| crystal | system | theory | remark | ¹⁷O QCC (C_Q) [MHz] |
|---|---|---|---|---|
| amorphous InGaZnO4 | O atom (bonded to 3 In and 1 Ga; 3.78 Å from the defect) at interstitial H (charge +1; as a hydroxyl; nearest metals Ga at 2.4 Å, Ga at 2.5 Å, Zn at 2.7 Å, Ga at 3.0 Å and Ga at 3.1 Å) | HSE06 on r2SCAN geometries | such values missed their lab check; a learned potential made the glass | -2.23 |